First-principles data

At the transition-state theory on ωB97M-V//r2SCAN+rVV10 level, the reaction C3H9OSi* + H* → C3H10OSi at a full inhibitor layer of (dimethylamino)trimethylsilane (bound by SiMe3(NMe2) + H* → SiC3H9* + C2H7N; 2.7 per nm²) on amorphous Al2O3 surface with an OH density of 7.2 nm⁻² (in-plane cell area 1.11 nm²) (remark: r2SCAN+rVV10 missed its lab check on layers' densities and losses; one patch of a glass that a learned potential made; the slab has a lower form) shows a Arrhenius activation energy of the forward reaction (250 °C) of 0.52 eV, a log10 of the rate constant of the forward reaction in s⁻¹ (250 °C) of 7.9, a log10 of the reverse rate constant in s⁻¹ (250 °C) of 12.0, a Arrhenius activation energy of desorption of the gaseous product (250 °C) of 1.16 eV and a log10 of the rate constant of desorption of the gaseous product in s⁻¹ (250 °C) of 7.9.
At the HSE06 on r2SCAN geometries level, an O atom (bonded to 2 In and 1 Zn; to 3 In and 1 Zn without the defect; 3.91 Å from the defect) at an O vacancy (charge +2; the missing O was bonded to 3 In and 1 Zn; nearest metals In at 2.1 Å, Zn at 2.5 Å, In at 2.6 Å, In at 2.6 Å and In at 3.5 Å) in indium zinc oxide (amorphous, 1 In per 1 Zn) (remark: such values missed their lab check; a learned potential made the glass; includes a lasting rearrangement of the glass) shows a quadrupole coupling C_Q of ¹⁷O of 3.20 MHz.
At the DFT-r2SCAN level, polar orthorhombic (space group No. 29) ZrO2 with Ca on 3.12% of cation sites, compensating V_O on 1.56% and uncompensated V_O on 3.12% of O sites (zero stress, single Zr31CaO61 SQS, single domain, axis 1 ∥ long axis, axis 3 ∥ P (fluorite reference)) (remark: not checked against measurements) shows an elastic constant C11 of 331 GPa, an elastic constant C22 of 360 GPa, an elastic constant C33 of 356 GPa, an elastic constant C23 of 123 GPa, an elastic constant C13 of 106 GPa and an elastic constant C12 of 134 GPa.
According to r2SCAN+rVV10, wurtzite AlN with Zn on 12.5% of the cation sites and Hf on 12.5% of the cation sites (stress-free, one quasi-random Al36Zn6Hf6N48 cell) has an effective coordination number of Al of 3.9, a mean bond length of Al of 1.896 Å, an effective coordination number of Hf of 4.0, a mean bond length of Hf of 2.041 Å, an effective coordination number of Zn of 3.9 and a mean bond length of Zn of 2.031 Å.